Computed values

1. monoclinic Hf$_{6}$Lu$_{2}$Sc [C2/m]: DFT (r2SCAN) magnetic moment per atom 0.00 μB per atom
2. tetragonal CoF$_{6}$K$_{2}$Ni [P4/mmm]: r2SCAN+U magnetic moment per atom 0.00 μB per atom